MgLa3O (space group Pm-3m) was studied in MACE-MPA-0 (machine-learned potential), where its aggregate compressional wave velocity V_P equals 3.947 km/s, its v_t (polycrystal) equals 2.194 km/s and its Debye temperature derived from elastic moduli equals 244.0 K.

Within GGA-PBEsol, tetragonal Sr₂Ca₂Ru₄Si₃Ge (space group I4mm, No. 107) is found to have an aggregate compressional wave velocity V_P of 4.512 km/s, a v_t (polycrystal) of 2.719 km/s and a Debye temperature derived from elastic moduli of 324.4 K.

Within GGA-PBEsol, triclinic Zn₃CdP₈ (space group P1, No. 1) is found to have an aggregate compressional wave velocity V_P of 5.755 km/s, a v_t (polycrystal) of 3.238 km/s and a Debye temperature derived from elastic moduli of 394.2 K.

Within GGA-PBEsol, rhombohedral Ir₆PbGe₅ (space group R32, No. 155) is found to have an aggregate compressional wave velocity V_P of 4.328 km/s, a v_t (polycrystal) of 2.115 km/s and a Debye temperature derived from elastic moduli of 279.7 K.

Within PET-OMAD-S (machine-learned potential), orthorhombic SnSi₅Ge₄ (space group Imm2, No. 44) is found to have an aggregate compressional wave velocity V_P of 5.596 km/s, a v_t (polycrystal) of 3.222 km/s and a Debye temperature derived from elastic moduli of 378.7 K.

monoclinic Ca₂AuCu₃ (space group Cm, No. 8) was studied in GGA-PBEsol, where its aggregate compressional wave velocity V_P equals 3.971 km/s, its v_t (polycrystal) equals 2.015 km/s and its Debye temperature derived from elastic moduli equals 253.4 K.

SrBaAgBi (space group F-43m) was studied in DFT-LDA, where its aggregate compressional wave velocity V_P equals 2.994 km/s, its v_t (polycrystal) equals 1.642 km/s and its Debye temperature derived from elastic moduli equals 171.8 K.

Within r²SCAN, ScTi (space group Pmma) is found to have an aggregate compressional wave velocity V_P of 5.778 km/s, a v_t (polycrystal) of 3.087 km/s and a Debye temperature derived from elastic moduli of 374.0 K.